Relaxed structures from a DFT study of interstitial H near the interface of GeO2 on Ge(111)

They can include metastable forms and reference structures, such as a clean host or a free molecule. Learned potentials proposed many of the starting structures, and made any amorphous part.

A periodic cell (Ge119H5O64, charge -1), relaxed in r2SCAN:
188
Lattice="12.0419 0 0 -2.007 10.4286 0 0.332 0.7601 27.855" pbc="T T T"
Ge 4.227 0.218 0.793
Ge 6.202 3.688 0.811
Ge 4.123 7.23 0.834
Ge 2.105 3.621 0.935
Ge 0.004 7.169 0.931
Ge 11.944 0.308 0.963
Ge 8.159 0.242 1.149
Ge 10.117 3.76 1.117
Ge 8.185 7.295 1.171
Ge 0.046 9.567 1.464
Ge 4.169 2.534 1.633
Ge 2.104 6.024 1.552
Ge 6.112 6.044 1.595
Ge 0.081 2.579 1.827
Ge 8.113 2.579 1.842
Ge 4.11 9.472 1.782
Ge 10.12 6.056 1.925
Ge 8.104 9.543 2.031
Ge 2.1 6.025 4.046
Ge 0.093 9.543 4.034
Ge 4.147 2.548 4.122
Ge 6.123 6.03 4.096
Ge 4.116 9.507 4.223
Ge 0.104 2.575 4.261
Ge 8.115 2.594 4.278
Ge 10.136 6.054 4.324
Ge 8.129 9.531 4.42
Ge 4.102 4.884 4.922
Ge 2.067 8.333 4.926
Ge 2.124 1.395 4.981
Ge 6.112 1.397 5.038
Ge 0.121 4.902 5.02
Ge 10.123 1.448 5.105
Ge 8.095 4.919 5.054
Ge 6.092 8.313 5.056
Ge 10.176 8.385 5.085
Ge 4.104 4.876 7.392
Ge 2.087 8.34 7.41
Ge 2.129 1.404 7.457
Ge 6.115 1.416 7.485
Ge 10.123 1.444 7.539
Ge 0.109 4.893 7.457
Ge 8.106 4.919 7.495
Ge 6.097 8.331 7.509
Ge 10.154 8.378 7.55
Ge 2.098 3.739 8.25
Ge 8.113 0.235 8.299
Ge 0.095 0.283 8.317
Ge 6.1 3.751 8.263
Ge 10.122 3.774 8.304
Ge 0.108 7.186 8.321
Ge 4.075 7.165 8.284
Ge 2.113 10.643 8.257
Ge 8.108 7.217 8.364
Ge 4.143 0.31 10.692
Ge 2.174 3.723 10.695
Ge 6.024 3.719 10.699
Ge 12.135 0.297 10.775
Ge 10.117 3.769 10.758
Ge 0.11 7.194 10.776
Ge 4.096 7.169 10.76
Ge 6.12 10.669 10.755
Ge 8.077 7.205 10.852
Ge 0.125 9.552 11.448
Ge 8.06 2.593 11.456
Ge 0.122 2.651 11.524
Ge 4.097 9.494 11.53
Ge 2.101 6.014 11.623
Ge 10.116 6.078 11.62
Ge 8.124 9.545 11.643
Ge 4.09 2.558 11.677
Ge 6.05 5.984 11.675
H 4.15 2.221 13.631
Ge 8.089 2.593 13.878
Ge 0.136 9.487 13.859
Ge 0.151 2.652 13.978
Ge 4.17 9.411 13.987
Ge 2.131 5.975 14.12
Ge 10.096 6.05 14.085
Ge 8.141 9.537 14.134
Ge 6.017 5.891 14.206
Ge 10.117 1.521 14.705
Ge 8.11 4.826 14.822
Ge 2.104 8.395 14.779
Ge 10.207 8.396 14.8
Ge 6.326 1.208 14.931
Ge 1.945 1.254 14.933
Ge 0.059 4.939 14.905
Ge 6.169 8.255 14.888
Ge 3.96 4.648 15.207
Ge 4.16 2.226 15.282
H 8.253 4.678 16.335
O 7.204 0.647 16.401
O 0.938 1.006 16.405
O 9.949 2.059 16.409
O 1.863 8.915 16.504
O 10.549 8.525 16.577
O 6.489 8.188 16.671
O 3.383 4.806 16.909
Ge 0.179 5.312 17.349
O 3.943 7.402 17.277
Ge -1.375 10.046 17.42
O 6.086 5.551 17.698
Ge 5.581 7.233 17.816
Ge 2.349 7.877 17.833
O 6.323 2.824 17.941
O 1.169 6.63 17.944
Ge 7.066 1.237 18.022
Ge 10.177 1.446 18.01
O 10.632 5.7 17.996
O 9.1 10.394 18.133
O 1.013 3.981 18.184
Ge 2.748 3.977 18.291
O 3.164 2.284 18.499
O -0.072 10.018 18.596
O 8.625 1.221 18.787
Ge 6.702 4.311 18.764
O 4.042 10.531 18.832
O 10.972 2.724 18.89
O 8.42 4.379 18.972
O 8.528 7.213 19.213
Ge 9.481 5.735 19.282
Ge 2.462 1.01 19.494
O 5.773 7.74 19.475
O 2.431 8.43 19.484
O 3.323 4.928 19.653
Ge 3.089 9.907 20.129
Ge 7.327 7.897 20.285
Ge 11.756 2.527 20.433
O 6.018 4.266 20.372
O 7.593 9.603 20.408
O 1.106 1.485 20.466
O 1.766 10.966 20.541
O 10.043 5.648 20.915
Ge 4.406 4.59 20.963
O 0.3 4.016 21.107
O 10.462 1.86 21.407
O 4.051 9.662 21.551
O 0.53 6.73 21.662
Ge 7.889 10.678 21.739
O 7.244 7.015 21.804
O 3.863 3.214 21.892
Ge -0.562 5.346 21.858
O 4.514 5.999 21.977
O 0.307 9.528 22.561
O 9.244 9.924 22.565
O 6.413 10.785 22.655
Ge 5.897 6.618 22.849
Ge 0.884 7.902 22.888
Ge 3.946 9.05 23.181
H 11.084 5.062 23.283
O 2.573 7.968 23.287
O 2.008 1.792 23.457
Ge 3.314 2.95 23.515
H 8.605 0.659 23.556
O 5.32 8.067 23.63
O 6.388 5.396 24.036
Ge 0.051 10.551 23.964
O 2.712 4.449 24.188
O -0.073 7.457 24.29
Ge 9.17 9.746 24.28
O 4.002 10.334 24.375
O 8.687 8.098 24.505
O 4.598 2.383 24.575
O -1.324 10.15 24.935
O 8.016 10.889 24.926
O 1.31 10.287 25.152
Ge 4.796 0.777 25.28
O 9.968 3.108 25.722
Ge 2.901 5.056 25.812
Ge 6.165 5.449 25.782
Ge 0.42 6.779 25.803
O -0.142 5.125 25.873
O 9.216 5.771 25.867
O 2.15 6.628 25.945
Ge 8.465 7.325 26.036
Ge 10.145 1.48 26.34
O 4.509 5.5 26.273
O 6.768 7.007 26.314
Ge 10.351 4.608 26.557
O 6.839 4.244 26.873
O 5.198 0.937 26.953
O 2.34 3.946 27.032
O 11.697 1.343 27.135
O -0.161 7.817 27.058
O 8.729 0.988 27.231
H 4.443 8.16 27.174
O 8.913 8.427 27.296

A periodic cell (Ge119H5O64, charge -1), relaxed in r2SCAN:
188
Lattice="12.0419 0 0 -2.007 10.4286 0 0.332 0.7601 27.855" pbc="T T T"
Ge 4.221 0.214 0.797
Ge 6.207 3.693 0.796
Ge 4.127 7.232 0.846
Ge 2.111 3.614 0.928
Ge 0.007 7.162 0.949
Ge 11.936 0.323 0.967
Ge 10.1 3.765 1.133
Ge 8.145 0.255 1.165
Ge 8.189 7.292 1.182
Ge 0.039 9.575 1.445
Ge 4.176 2.54 1.628
Ge 2.11 6.018 1.558
Ge 6.115 6.044 1.607
Ge 0.077 2.599 1.826
Ge 4.105 9.48 1.785
Ge 8.102 2.591 1.861
Ge 10.121 6.055 1.964
Ge 8.097 9.553 2.018
Ge 0.103 9.583 4.004
Ge 4.156 2.581 4.119
Ge 2.104 6.043 4.053
Ge 6.127 6.06 4.115
Ge 4.122 9.544 4.216
Ge 0.109 2.613 4.258
Ge 8.116 2.629 4.29
Ge 10.143 6.074 4.376
Ge 8.132 9.568 4.402
Ge 4.106 4.91 4.942
Ge 2.074 8.364 4.888
Ge 2.128 1.437 4.967
Ge 6.117 1.435 5.039
Ge 6.097 8.359 5.046
Ge 10.189 8.438 5.045
Ge 10.131 1.485 5.096
Ge 0.142 4.925 5.074
Ge 8.085 4.943 5.101
Ge 2.096 8.388 7.349
Ge 2.153 1.437 7.441
Ge 4.11 4.944 7.422
Ge 6.1 1.444 7.478
Ge 10.134 1.497 7.527
Ge 0.138 4.933 7.53
Ge 6.107 8.41 7.491
Ge 10.18 8.461 7.49
Ge 8.094 4.958 7.554
Ge 4.118 0.224 8.246
Ge 8.121 0.316 8.298
Ge 0.108 0.356 8.316
Ge 2.148 3.755 8.318
Ge 6.062 3.766 8.311
Ge 10.127 3.813 8.33
Ge 0.12 7.274 8.277
Ge 4.081 7.257 8.261
Ge 8.144 7.312 8.288
Ge 4.144 0.648 10.635
Ge 4.111 7.341 10.726
Ge 0.097 7.41 10.708
Ge 8.179 7.404 10.737
Ge 8.12 0.345 10.758
Ge 0.121 0.421 10.781
Ge 2.096 3.91 10.792
Ge 6.119 3.895 10.765
Ge 10.116 3.861 10.784
Ge 0.204 9.756 11.41
Ge 8.078 2.674 11.549
Ge 6.178 6.243 11.502
Ge 10.159 6.205 11.526
Ge 2.051 6.258 11.55
Ge 4.024 9.683 11.457
Ge 0.099 2.744 11.604
Ge 8.144 9.694 11.635
Ge 4.108 3.26 12.018
H 4.12 2.001 12.943
Ge 0.171 9.696 13.837
Ge 4.112 9.666 13.915
Ge 8.018 2.707 13.992
Ge 4.13 4.751 14.035
Ge 2.138 6.18 14.013
Ge 6.146 6.151 13.953
Ge 10.142 6.195 13.965
Ge 0.123 2.762 14.07
Ge 8.136 9.662 14.138
Ge 10.075 1.637 14.73
Ge 8.149 5.018 14.743
Ge 2.123 8.547 14.731
Ge 10.245 8.523 14.701
Ge 0.095 5.109 14.843
Ge 6.085 8.45 14.816
Ge 1.965 1.421 15.04
Ge 6.149 1.404 15.082
Ge 4.052 2.83 15.557
H 8.263 5.027 16.262
O 6.839 0.518 16.519
O 1.069 0.959 16.536
O 9.853 2.055 16.461
O 10.666 8.469 16.468
O 2.035 8.931 16.504
O 6.247 8.294 16.61
O 3.923 3.699 17.123
Ge 0.21 5.42 17.288
O 3.856 6.903 17.303
Ge -1.383 9.936 17.408
O 6.295 5.606 17.615
O 6.678 2.926 17.668
Ge 5.532 7.171 17.73
O 1.108 3.985 17.825
Ge 2.421 7.805 17.78
O 8.982 10.185 17.876
Ge 10.172 1.297 17.982
O 10.651 5.561 18.009
O 1.084 6.745 18.044
Ge 7.05 1.268 18.071
Ge 2.71 3.627 18.369
Ge 6.778 4.325 18.686
O 8.626 1.052 18.767
O 2.815 1.96 18.835
O -0.315 9.757 18.787
O 11.164 2.419 18.874
O 8.441 4.417 19.177
O 8.585 7.253 19.188
O 5.881 0.78 19.253
Ge 9.531 5.772 19.312
O 2.8 8.511 19.312
O 5.77 7.753 19.365
O 3.175 4.729 19.658
Ge 2.21 0.663 19.808
O 5.918 4.103 20.188
Ge 7.307 7.869 20.216
Ge 3.102 9.975 20.183
O 7.561 9.568 20.447
Ge 11.657 2.34 20.541
O 0.877 1.16 20.808
O 1.575 10.593 20.757
Ge 4.368 4.457 20.895
O 10.155 5.786 20.926
O 0.25 3.89 21.01
O 10.229 1.85 21.422
O 4.088 9.609 21.562
O 0.666 6.59 21.719
O 7.2 6.922 21.7
Ge -0.499 5.259 21.836
Ge 7.778 10.628 21.801
O 3.913 3.093 21.891
O 4.515 5.879 21.889
O 0.15 9.383 22.632
O 9.194 9.976 22.602
Ge 5.88 6.52 22.778
O 6.328 10.661 22.76
Ge 0.879 7.814 22.933
H 11.14 4.905 23.245
Ge 3.97 8.997 23.187
O 2.561 7.967 23.311
O 2.043 1.717 23.47
Ge 3.356 2.869 23.518
O 5.308 7.95 23.594
H 6.536 10.949 23.663
O 6.394 5.333 23.995
Ge 0.036 10.48 23.993
O 2.756 4.376 24.179
O -0.079 7.324 24.318
Ge 9.157 9.752 24.311
O 4.035 10.239 24.425
O 8.693 8.096 24.502
O 4.636 2.298 24.574
O -1.347 10.159 24.986
O 7.98 10.862 24.972
O 1.325 10.201 25.144
Ge 4.809 0.695 25.29
O 9.943 3.105 25.719
Ge 6.191 5.423 25.744
Ge 2.935 5 25.8
O 9.267 5.776 25.829
Ge 0.439 6.702 25.844
O 2.173 6.566 25.94
O -0.11 5.05 25.963
Ge 8.483 7.31 26.027
O 4.539 5.463 26.248
O 6.785 6.982 26.278
Ge 10.117 1.488 26.358
Ge 10.336 4.59 26.575
O 6.878 4.244 26.863
O 5.192 0.888 26.962
O 2.387 3.899 27.032
O 11.673 1.374 27.147
O -0.134 7.776 27.073
O 8.693 1.02 27.246
H 4.453 8.15 27.184
O 8.926 8.397 27.304

A periodic cell (Ge119H5O64, net moment 1 μB), relaxed in r2SCAN:
188
Lattice="12.0419 0 0 -2.007 10.4286 0 0.332 0.7601 27.855" pbc="T T T"
Ge 4.221 0.229 0.792
Ge 6.208 3.708 0.797
Ge 4.127 7.251 0.84
Ge 2.109 3.634 0.933
Ge 0.006 7.181 0.94
Ge 11.934 0.344 0.96
Ge 10.096 3.781 1.126
Ge 8.145 0.273 1.161
Ge 8.189 7.31 1.17
Ge 0.037 9.594 1.434
Ge 4.176 2.556 1.622
Ge 2.109 6.043 1.555
Ge 6.115 6.063 1.593
Ge 0.073 2.618 1.82
Ge 4.105 9.497 1.78
Ge 8.103 2.607 1.859
Ge 10.12 6.073 1.949
Ge 8.097 9.569 2.008
Ge 0.1 9.603 3.994
Ge 4.156 2.601 4.111
Ge 2.103 6.068 4.052
Ge 6.129 6.08 4.101
Ge 4.124 9.562 4.211
Ge 0.107 2.632 4.251
Ge 8.117 2.648 4.285
Ge 10.142 6.095 4.358
Ge 8.132 9.586 4.391
Ge 4.106 4.933 4.927
Ge 2.072 8.395 4.888
Ge 2.128 1.456 4.956
Ge 6.117 1.454 5.03
Ge 6.099 8.375 5.035
Ge 10.188 8.456 5.032
Ge 10.131 1.501 5.086
Ge 0.137 4.945 5.058
Ge 8.088 4.965 5.085
Ge 2.126 1.477 7.431
Ge 4.108 4.967 7.402
Ge 2.097 8.41 7.359
Ge 6.128 1.485 7.47
Ge 10.137 1.517 7.516
Ge 0.131 4.955 7.51
Ge 8.104 4.982 7.534
Ge 6.113 8.425 7.478
Ge 10.176 8.479 7.475
Ge 4.12 0.293 8.194
Ge 8.132 0.325 8.29
Ge 0.102 0.366 8.311
Ge 2.14 3.791 8.298
Ge 6.072 3.806 8.29
Ge 10.127 3.83 8.323
Ge 0.111 7.293 8.267
Ge 4.088 7.276 8.253
Ge 8.148 7.328 8.282
Ge 4.151 0.315 10.612
Ge 8.15 0.362 10.745
Ge 6.121 3.895 10.735
Ge 4.111 7.306 10.714
Ge 0.078 7.367 10.697
Ge 8.18 7.407 10.73
Ge 0.1 0.436 10.773
Ge 2.091 3.902 10.765
Ge 10.114 3.851 10.777
Ge 2.045 6.239 11.54
Ge 6.192 6.229 11.495
Ge 10.14 6.186 11.539
Ge 4.127 9.627 11.512
Ge 0.121 9.695 11.462
Ge 0.1 2.747 11.617
Ge 8.076 2.677 11.555
Ge 8.149 9.686 11.651
Ge 4.112 3.332 12.015
H 4.145 1.901 12.628
Ge 6.147 6.111 13.942
Ge 0.168 9.657 13.877
Ge 8.023 2.688 13.997
Ge 2.126 6.128 14
Ge 10.142 6.169 13.977
Ge 4.116 9.64 13.959
Ge 0.116 2.74 14.083
Ge 4.129 4.702 14.092
Ge 8.135 9.635 14.15
Ge 10.07 1.608 14.746
Ge 2.13 8.494 14.736
Ge 10.236 8.488 14.728
Ge 8.151 4.993 14.756
Ge 6.088 8.41 14.825
Ge 0.086 5.079 14.869
Ge 1.951 1.392 15.057
Ge 6.166 1.388 15.104
Ge 4.053 2.772 15.59
H 8.246 5.01 16.274
O 6.857 0.499 16.529
O 1.054 0.918 16.539
O 9.839 2.033 16.468
O 10.666 8.435 16.487
O 2.032 8.887 16.499
O 6.266 8.254 16.607
O 3.931 3.673 17.129
Ge 0.211 5.394 17.315
O 3.868 6.889 17.297
Ge -1.4 9.903 17.429
O 6.292 5.581 17.631
O 6.683 2.908 17.671
Ge 5.541 7.149 17.745
O 1.125 3.957 17.806
Ge 2.429 7.777 17.791
O 8.955 10.148 17.847
Ge 10.169 1.27 17.99
O 10.655 5.53 18.03
Ge 7.053 1.253 18.087
O 1.091 6.72 18.055
Ge 2.717 3.597 18.382
Ge 6.781 4.301 18.703
O 8.627 1.04 18.784
O 2.812 1.92 18.809
O -0.343 9.738 18.813
O 11.198 2.371 18.859
O 5.868 0.762 19.246
O 8.447 4.393 19.183
O 8.575 7.231 19.181
Ge 9.527 5.756 19.33
O 2.804 8.494 19.314
O 5.775 7.76 19.366
O 3.183 4.703 19.66
Ge 2.207 0.648 19.82
O 5.917 4.068 20.198
Ge 7.315 7.865 20.222
Ge 3.103 9.957 20.19
O 7.592 9.56 20.446
Ge 11.663 2.339 20.538
O 0.898 1.179 20.828
O 1.575 10.573 20.76
Ge 4.371 4.438 20.908
O 10.141 5.787 20.944
O 0.239 3.906 20.97
O 10.228 1.853 21.405
O 4.095 9.594 21.562
O 0.656 6.601 21.709
O 7.2 6.917 21.703
Ge -0.497 5.26 21.834
Ge 7.787 10.63 21.799
O 3.897 3.08 21.901
O 4.521 5.869 21.886
O 0.146 9.392 22.642
O 9.207 9.999 22.607
O 6.332 10.654 22.748
Ge 5.879 6.516 22.782
Ge 0.872 7.819 22.93
H 11.168 4.885 23.244
Ge 3.966 8.991 23.191
O 2.555 7.965 23.308
O 2.031 1.72 23.5
Ge 3.347 2.867 23.534
O 5.301 7.941 23.601
H 6.529 10.957 23.648
O 6.393 5.332 24.002
Ge 0.03 10.48 24.012
O 2.758 4.382 24.187
O -0.082 7.318 24.313
Ge 9.152 9.764 24.314
O 4.032 10.239 24.423
O 8.666 8.113 24.494
O 4.633 2.299 24.585
O -1.351 10.147 25.004
O 7.978 10.881 24.968
O 1.323 10.199 25.158
Ge 4.809 0.693 25.291
O 9.936 3.124 25.715
Ge 6.189 5.427 25.749
Ge 2.935 5.01 25.805
O 9.271 5.798 25.824
Ge 0.442 6.714 25.842
O 2.177 6.577 25.947
O -0.106 5.062 25.98
Ge 8.474 7.325 26.02
O 4.54 5.46 26.264
O 6.782 6.986 26.29
Ge 10.113 1.507 26.351
Ge 10.332 4.607 26.569
O 6.884 4.253 26.87
O 5.198 0.887 26.965
O 2.382 3.916 27.043
O 11.669 1.399 27.145
O -0.129 7.796 27.066
O 8.692 1.038 27.245
H 4.448 8.17 27.178
O 8.922 8.414 27.295

A periodic cell (Ge119H5O64, charge -1), relaxed in r2SCAN:
188
Lattice="12.0419 0 0 -2.007 10.4286 0 0.332 0.7601 27.855" pbc="T T T"
Ge 4.212 0.212 0.788
Ge 6.189 3.694 0.814
Ge 2.095 3.626 0.932
Ge 4.107 7.232 0.852
Ge 11.92 0.308 0.979
Ge -0.013 7.164 0.961
Ge 10.096 3.76 1.135
Ge 8.138 0.243 1.169
Ge 8.173 7.29 1.195
Ge 0.028 9.566 1.476
Ge 4.155 2.531 1.628
Ge 2.091 6.027 1.579
Ge 6.096 6.044 1.609
Ge 0.069 2.584 1.83
Ge 4.089 9.475 1.798
Ge 8.092 2.581 1.857
Ge 10.103 6.048 1.964
Ge 8.084 9.541 2.049
Ge 4.126 2.545 4.122
Ge 2.082 6.03 4.077
Ge 6.101 6.029 4.109
Ge 0.073 9.542 4.05
Ge 4.098 9.51 4.239
Ge 0.091 2.573 4.266
Ge 8.094 2.592 4.293
Ge 10.116 6.04 4.367
Ge 8.109 9.526 4.437
Ge 4.082 4.876 4.937
Ge 2.108 1.395 4.996
Ge 2.051 8.343 4.956
Ge 6.089 1.401 5.052
Ge 10.108 1.447 5.109
Ge 0.113 4.892 5.052
Ge 8.06 4.911 5.086
Ge 6.07 8.309 5.071
Ge 10.157 8.379 5.1
Ge 4.071 4.876 7.409
Ge 2.066 8.34 7.444
Ge 2.101 1.405 7.477
Ge 6.1 1.414 7.5
Ge 10.106 1.443 7.539
Ge 0.099 4.884 7.49
Ge 8.068 4.912 7.53
Ge 6.073 8.325 7.522
Ge 10.134 8.367 7.562
Ge 4.098 0.229 8.278
Ge 8.1 0.23 8.301
Ge 12.111 0.272 8.322
Ge 2.09 3.73 8.311
Ge 6.049 3.741 8.303
Ge 10.096 3.773 8.305
Ge 0.088 7.179 8.343
Ge 4.053 7.162 8.312
Ge 8.084 7.216 8.384
Ge 10.098 3.772 10.745
Ge 2.138 10.634 10.724
Ge 6.103 10.666 10.749
Ge 2.131 3.727 10.783
Ge 6.075 3.729 10.753
Ge 0.099 7.166 10.794
Ge 4.064 7.156 10.79
Ge 10.095 10.707 10.772
Ge 8.063 7.204 10.867
Ge 0.065 2.625 11.532
Ge 8.082 2.574 11.49
Ge 0.084 9.521 11.457
Ge 4.113 2.498 11.579
Ge 10.099 6.068 11.639
Ge 4.12 9.467 11.581
Ge 2.082 6.028 11.739
Ge 6.032 6.007 11.708
Ge 8.094 9.542 11.662
H 2.272 3.544 13.33
Ge 7.87 2.533 13.888
Ge 0.071 9.482 13.858
Ge -0.068 2.626 13.965
Ge 3.539 2.76 13.982
Ge 4.15 9.595 14.024
Ge 10.039 6.039 14.105
Ge 6.045 5.986 14.224
Ge 8.09 9.571 14.155
Ge 2.012 6.127 14.261
Ge 9.92 1.546 14.679
Ge 1.752 1.263 14.758
Ge 8.073 4.777 14.785
Ge 10.155 8.394 14.784
Ge 2.097 8.534 14.794
Ge -0.025 4.901 14.937
Ge 6.109 8.343 14.904
Ge 5.953 1.413 15.037
Ge 3.962 4.86 15.092
H 8.226 4.647 16.297
O 7.086 0.765 16.374
O 9.923 2.136 16.381
O 1.259 1.044 16.47
O 10.593 8.555 16.538
O 2.061 9.045 16.543
O 6.471 8.272 16.685
O 3.849 4.306 16.791
O 4.013 7.177 17.285
Ge 0.22 5.226 17.391
O 1.365 6.555 17.413
Ge -1.303 10.078 17.376
O 6.294 5.583 17.694
Ge 5.666 7.217 17.816
Ge 2.454 7.841 17.752
Ge 7.067 1.225 18.033
Ge 10.193 1.482 17.956
O 9.129 10.438 17.978
O 6.315 2.81 18.125
O 1.223 3.959 18.135
Ge 2.957 3.84 18.196
O 10.983 5.825 18.443
O 3.281 2.151 18.519
O -0.115 9.948 18.658
O 8.658 1.215 18.751
O 11.08 2.732 18.804
Ge 6.832 4.329 18.783
O 8.572 4.362 18.878
O 4.126 10.447 18.861
O 8.603 7.168 19.316
Ge 9.564 5.7 19.422
O 2.467 8.321 19.427
Ge 2.505 0.932 19.507
O 3.538 4.844 19.528
O 5.83 7.732 19.477
Ge 3.123 9.799 20.106
Ge 7.368 7.903 20.312
Ge 11.825 2.539 20.374
O 6.21 4.426 20.423
O 7.686 9.607 20.361
O 1.178 1.508 20.471
O 1.788 10.826 20.559
Ge 4.539 4.601 20.923
O 0.329 4.047 21.04
O 9.946 5.497 21.106
O 10.502 1.878 21.316
O 4.073 9.519 21.533
O 0.426 6.747 21.68
Ge 7.925 10.705 21.683
O 4.002 3.232 21.878
Ge -0.558 5.285 21.913
O 4.53 6.018 21.937
O 7.243 7.126 21.883
O 0.232 9.535 22.577
O 9.252 9.976 22.571
O 6.431 10.814 22.572
Ge 5.881 6.638 22.862
Ge 0.8 7.911 22.908
Ge 3.891 9.008 23.189
O 2.492 7.963 23.297
O 2.077 1.835 23.397
H 11.248 4.93 23.358
H 8.598 0.701 23.473
Ge 3.393 2.983 23.486
O 5.242 8.026 23.705
Ge 0.04 10.608 23.949
O 6.368 5.4 24.04
O 2.77 4.471 24.171
O -0.13 7.459 24.327
Ge 9.162 9.801 24.283
O 3.964 10.339 24.329
O 8.725 8.143 24.526
O 4.63 2.405 24.598
O -1.347 10.274 24.932
O 7.974 10.906 24.934
O 1.288 10.323 25.144
Ge 4.79 0.783 25.274
O 9.939 3.12 25.742
Ge 2.917 5.071 25.803
Ge 6.166 5.475 25.785
Ge 0.407 6.774 25.822
O -0.146 5.117 25.913
O 9.223 5.794 25.867
O 2.141 6.632 25.932
Ge 8.478 7.352 26.043
O 4.513 5.527 26.297
O 6.779 7.033 26.307
Ge 10.109 1.49 26.354
Ge 10.331 4.619 26.574
O 6.842 4.269 26.879
O 5.194 0.905 26.953
O 2.347 3.964 27.025
O -0.163 7.807 27.086
O 8.697 0.995 27.25
O 11.657 1.349 27.159
H 4.425 8.159 27.192
O 8.92 8.428 27.328

A periodic cell (Ge119H5O64, charge -1), relaxed in r2SCAN:
188
Lattice="12.0419 0 0 -2.007 10.4286 0 0.332 0.7601 27.855" pbc="T T T"
Ge 4.211 0.214 0.816
Ge 6.185 3.693 0.825
Ge 2.093 3.621 0.939
Ge 4.108 7.233 0.858
Ge 11.922 0.308 0.994
Ge -0.009 7.169 0.954
Ge 10.095 3.758 1.144
Ge 8.136 0.246 1.181
Ge 8.168 7.295 1.188
Ge 0.028 9.567 1.493
Ge 4.154 2.533 1.648
Ge 2.092 6.021 1.572
Ge 6.095 6.045 1.617
Ge 0.069 2.583 1.843
Ge 4.091 9.473 1.814
Ge 8.088 2.581 1.87
Ge 10.103 6.058 1.94
Ge 8.083 9.541 2.056
Ge 4.128 2.543 4.143
Ge 2.086 6.011 4.065
Ge 6.105 6.026 4.118
Ge 0.078 9.545 4.063
Ge 0.093 2.573 4.277
Ge 8.09 2.594 4.305
Ge 10.123 6.055 4.337
Ge 4.096 9.508 4.255
Ge 8.109 9.527 4.446
Ge 2.05 8.315 4.938
Ge 2.109 1.396 5.02
Ge 0.101 4.899 5.034
Ge 4.087 4.875 4.955
Ge 6.088 1.398 5.079
Ge 10.106 1.449 5.115
Ge 8.084 4.923 5.065
Ge 6.07 8.307 5.08
Ge 10.16 8.384 5.107
Ge 4.095 4.855 7.432
Ge 2.061 8.301 7.41
Ge 2.133 1.409 7.508
Ge 6.077 1.418 7.534
Ge 10.101 1.444 7.548
Ge 0.095 4.875 7.464
Ge 8.099 4.929 7.498
Ge 6.076 8.319 7.533
Ge 10.14 8.384 7.572
Ge 8.089 0.229 8.288
Ge 12.122 0.294 8.311
Ge 2.085 3.747 8.325
Ge 6.106 3.762 8.31
Ge 10.104 3.772 8.292
Ge 4.052 7.145 8.293
Ge 0.081 7.162 8.321
Ge 2.095 10.59 8.294
Ge 8.101 7.22 8.369
Ge 4.07 2.53 10.348
Ge 10.083 3.756 10.74
Ge 6.105 10.646 10.741
Ge 12.116 0.315 10.769
Ge 2.061 3.796 10.799
Ge 6.108 3.767 10.768
Ge 4.079 7.13 10.777
Ge 0.068 7.171 10.78
Ge 2.129 10.574 10.757
Ge 8.074 7.226 10.852
Ge 8.081 2.556 11.464
Ge 0.064 9.504 11.463
Ge 0.058 2.656 11.555
Ge 10.084 6.052 11.622
Ge 4.131 9.426 11.565
Ge 8.123 9.56 11.632
Ge 6.06 6.021 11.715
Ge 2.057 6.064 11.722
H 4.091 2.228 13.068
Ge 8.072 2.581 13.869
Ge 0.085 9.476 13.863
Ge 0.07 2.641 13.993
Ge 4.162 9.408 14.008
Ge 10.055 6.041 14.088
Ge 8.124 9.536 14.118
Ge 6.016 5.927 14.231
Ge 2.048 6.038 14.226
Ge 4.081 2.339 14.616
Ge 10.066 1.504 14.7
Ge 8.084 4.806 14.829
Ge 2.071 8.45 14.818
Ge 10.174 8.385 14.803
Ge 6.263 1.243 14.857
Ge 1.884 1.259 14.856
Ge 6.163 8.284 14.912
Ge -0.016 4.914 14.956
Ge 3.952 4.714 15.116
H 8.259 4.64 16.335
O 7.011 0.699 16.396
O 9.893 2.064 16.397
O 1.106 1.026 16.459
O 10.558 8.528 16.572
O 1.922 8.968 16.554
O 6.529 8.285 16.688
O 3.757 4.505 16.889
O 4.027 7.346 17.265
Ge 0.206 5.243 17.41
Ge -1.348 10.053 17.407
O 6.255 5.633 17.692
O 1.447 6.457 17.659
Ge 5.666 7.279 17.824
Ge 2.436 7.852 17.804
Ge 7.02 1.265 18.028
Ge 10.161 1.447 17.989
O 6.329 2.873 17.979
O 1.133 3.886 18.102
O 9.101 10.406 18.057
Ge 2.869 3.88 18.233
O 10.909 5.834 18.383
O 3.24 2.18 18.492
O -0.114 9.963 18.65
O 8.603 1.202 18.747
O 10.997 2.725 18.836
Ge 6.785 4.36 18.757
O 8.519 4.396 18.907
O 4.035 10.55 18.875
O 8.586 7.211 19.317
Ge 9.53 5.731 19.421
Ge 2.474 0.962 19.501
O 5.82 7.785 19.486
O 2.463 8.371 19.465
O 3.404 4.848 19.605
Ge 3.089 9.859 20.141
Ge 7.356 7.933 20.332
Ge 11.781 2.55 20.387
O 6.121 4.361 20.377
O 7.655 9.637 20.412
O 1.135 1.519 20.454
O 1.742 10.876 20.576
Ge 4.478 4.59 20.941
O 0.301 4.067 21.015
O 9.941 5.538 21.097
O 10.481 1.899 21.366
O 4.057 9.603 21.557
O 0.432 6.755 21.672
Ge 7.913 10.724 21.742
O 3.979 3.218 21.904
Ge -0.567 5.307 21.907
O 4.522 6.017 21.936
O 7.233 7.092 21.869
O 0.236 9.537 22.584
O 9.254 9.989 22.598
O 6.423 10.83 22.635
Ge 5.872 6.63 22.866
Ge 0.811 7.913 22.907
Ge 3.897 9.029 23.198
H 11.234 4.942 23.349
O 2.508 7.968 23.276
O 2.056 1.825 23.425
H 8.6 0.681 23.547
Ge 3.374 2.97 23.514
O 5.255 8.042 23.68
O 6.351 5.391 24.041
Ge 0.039 10.594 23.968
O 2.757 4.466 24.182
O -0.121 7.45 24.317
Ge 9.167 9.787 24.311
O 3.975 10.333 24.367
O 8.722 8.127 24.521
O 4.62 2.395 24.613
O -1.337 10.242 24.959
O 7.981 10.893 24.959
O 1.298 10.304 25.149
Ge 4.79 0.778 25.299
O 9.954 3.115 25.744
Ge 2.907 5.068 25.815
Ge 6.158 5.465 25.792
Ge 0.407 6.78 25.824
O -0.149 5.126 25.919
O 9.216 5.783 25.872
O 2.141 6.633 25.927
Ge 8.471 7.341 26.042
O 4.505 5.523 26.299
O 6.769 7.027 26.296
Ge 10.115 1.489 26.372
Ge 10.332 4.614 26.584
O 6.835 4.263 26.886
O 5.187 0.909 26.975
O 2.34 3.957 27.031
O -0.151 7.835 27.073
O 11.664 1.344 27.169
H 4.431 8.167 27.198
O 8.696 1.005 27.26
O 8.906 8.432 27.315
